Calculations on TlBi₂Se₄ [R3̄m, no. 166] with r2SCAN+rVV10 yield a net magnetic moment of 0.0 μB/atom.